formula	symmetry	case	theory	result
C7H10O5	P21	at 6 GPa	r²SCAN+D3(BJ)	lattice parameter along the a axis 4.686 Å; unit-cell edge length b 7.329 Å; c-axis length 9.018 Å; theoretical density 1.873 g/cm³; average nearest-neighbor distance 1.139 Å; minimum distance from O to its nearest neighbors 0.990 Å
MgPb3Sn2Se6	P3m1	+1% uniaxial strain along [11-20]	r²SCAN	lattice parameter along the a axis 4.244 Å; c-axis length 20.91 Å; theoretical density 6.865 g/cm³; average nearest-neighbor distance 2.974 Å; minimum distance from Se to its nearest neighbors 2.818 Å; maximum distance from Se to its first-shell neighbors 3.102 Å